Computed values

hexagonal CaPt3AuB [#191]; r²SCAN; nearest-neighbour bond length d(Pt–B) 2.17 angstrom; nearest-neighbour bond length d(Pt–Au) 2.81 angstrom; nearest-neighbour bond length d(Ca–Pt) 3.13 angstrom; nearest-neighbour bond length d(Ca–Au) 3.19 angstrom
tetragonal Tl2MgSiS4 [#121]; r²SCAN; nearest-neighbour bond length d(Si–S) 2.15 angstrom; nearest-neighbour bond length d(Mg–S) 2.48 angstrom; first-neighbor distance r(Tl–Tl) 3.15 angstrom
monoclinic Cu2AlBr6 [#12]; r2SCAN+U+rVV10; nearest-neighbour bond length d(Cu–Br) 2.31 angstrom; nearest-neighbour bond length d(Al–Br) 2.32 angstrom
orthorhombic Sr2ZnBiSb [#36]; r2SCAN+rVV10; nearest-neighbour bond length d(Zn–Sb) 2.75 angstrom; nearest-neighbour bond length d(Zn–Bi) 2.95 angstrom; nearest-neighbour bond length d(Sr–Sb) 3.24 angstrom
trigonal BaMgIn2Ga2 [#164]; r²SCAN; nearest-neighbour bond length d(In–Ga) 2.80 angstrom; nearest-neighbour bond length d(Mg–In) 3.15 angstrom; nearest-neighbour bond length d(Ba–Ga) 3.65 angstrom
triclinic Cu4ZnW5O20 [#1]; r2SCAN+U; nearest-neighbour bond length d(W–O) 1.77 angstrom; nearest-neighbour bond length d(Cu–O) 1.94 angstrom; nearest-neighbour bond length d(Zn–O) 2.01 angstrom
trigonal PbAlRuO6 [#163]; r²SCAN; nearest-neighbour bond length d(Al–O) 1.89 angstrom; nearest-neighbour bond length d(Ru–O) 1.94 angstrom; nearest-neighbour bond length d(Pb–O) 2.21 angstrom
Rb4OSe [Fddd]; r2SCAN+rVV10; nearest-neighbour bond length d(Rb–O) 2.78 angstrom; nearest-neighbour bond length d(Rb–Se) 3.36 angstrom
tetragonal CoNiAs [#129]; r²SCAN; nearest-neighbour bond length d(Co–As) 2.26 angstrom; nearest-neighbour bond length d(Ni–As) 2.36 angstrom
orthorhombic YMg10Ag2 [#69]; r²SCAN; nearest-neighbour bond length d(Mg–Ag) 2.84 angstrom; first-neighbor distance r(Mg–Mg) 2.87 angstrom; nearest-neighbour bond length d(Y–Mg) 3.46 angstrom
rhombohedral AgReCl6 [#148]; r²SCAN; nearest-neighbour bond length d(Re–Cl) 2.32 angstrom; nearest-neighbour bond length d(Ag–Cl) 2.70 angstrom
LaRu2Al10 [Cmcm]; r²SCAN; nearest-neighbour bond length d(Ru–Al) 2.58 angstrom; first-neighbor distance r(Al–Al) 2.62 angstrom; nearest-neighbour bond length d(La–Al) 3.20 angstrom
Ca5Sn3O [I4/mcm]; r²SCAN; nearest-neighbour bond length d(Ca–O) 2.20 angstrom; first-neighbor distance r(Sn–Sn) 2.89 angstrom; nearest-neighbour bond length d(Ca–Sn) 3.25 angstrom
BaPdCl6 [C2/c]; r2SCAN+rVV10; nearest-neighbour bond length d(Pd–Cl) 2.33 angstrom; nearest-neighbour bond length d(Ba–Cl) 3.16 angstrom
monoclinic K3U2PuS6 [#12]; r2SCAN+rVV10; nearest-neighbour bond length d(U–S) 2.81 angstrom; nearest-neighbour bond length d(Pu–S) 2.84 angstrom; nearest-neighbour bond length d(K–S) 3.18 angstrom
rhombohedral NiAl2Se4 [#166]; r2SCAN+rVV10; nearest-neighbour bond length d(Al–Se) 2.31 angstrom; nearest-neighbour bond length d(Ni–Se) 2.52 angstrom
monoclinic Ca4MgRh [#15]; r²SCAN; nearest-neighbour bond length d(Ca–Rh) 2.86 angstrom; nearest-neighbour bond length d(Ca–Mg) 3.41 angstrom
Rb2LaUSe4 [P2/m]; r2SCAN+rVV10; nearest-neighbour bond length d(U–Se) 2.97 angstrom; nearest-neighbour bond length d(La–Se) 3.02 angstrom; nearest-neighbour bond length d(Rb–Se) 3.43 angstrom
tetragonal ThPuH5 [#123]; r²SCAN; nearest-neighbour bond length d(Th–H) 2.32 angstrom; first-neighbor distance r(H–H) 2.38 angstrom; nearest-neighbour bond length d(Pu–H) 2.38 angstrom
orthorhombic YIr2AlB [#63]; r²SCAN; nearest-neighbour bond length d(Ir–B) 1.91 angstrom; nearest-neighbour bond length d(Ir–Al) 2.52 angstrom; nearest-neighbour bond length d(Y–B) 2.76 angstrom
Na3Co(NO2)6 [R-3]; r2SCAN+U; nearest-neighbour bond length d(N–O) 1.23 angstrom; nearest-neighbour bond length d(Co–N) 1.97 angstrom; nearest-neighbour bond length d(Na–O) 2.31 angstrom
trigonal HfTa3Mn8 [#156]; r²SCAN; first-neighbor distance r(Mn–Mn) 2.42 angstrom; nearest-neighbour bond length d(Ta–Mn) 2.86 angstrom; nearest-neighbour bond length d(Hf–Mn) 2.92 angstrom
BaCaPd8B2 [P6/mmm]; r²SCAN; nearest-neighbour bond length d(Pd–B) 2.15 angstrom; first-neighbor distance r(Pd–Pd) 2.77 angstrom; nearest-neighbour bond length d(Ca–Pd) 3.12 angstrom; nearest-neighbour bond length d(Ba–Pd) 3.20 angstrom
tetragonal LaIrSn3 [#107]; r²SCAN; nearest-neighbour bond length d(Ir–Sn) 2.54 angstrom; nearest-neighbour bond length d(La–Sn) 3.46 angstrom